compound	system	functional	remark	log10 of the forward rate constant in s⁻¹ (200 °C, per site at unit coverages)	log10 of the forward rate constant in s⁻¹ (300 °C, per site at unit coverages)	log10 of the forward rate constant in s⁻¹ (400 °C, per site at unit coverages)
reaction Rh(acac)(cod)* + O* → Rh(acac)* + cyclo[CH(O)CH2CH2CHCHCH2CH2CH]* on Rh(211) precovered with 7.9 O per nm²	1.78 nm² cell, acac: acetylacetonate, cod: 1,5-cyclooctadiene	harmonic transition-state theory on rev-vdW-DF2	this method missed its lab check on clean surfaces' barriers; the surface itself rearranges; the layer rearranges into a higher form than its reference, and a lower one may exist; the barrier may be too high, as the path starts above the reactants' lowest state; the barrier may be too low, as DFT didn't follow the whole path; a lower path may have been missed; DFT didn't follow the whole path; may be too fast, as any rise to the separated fragments isn't counted	-21.0	-15.0	-10.8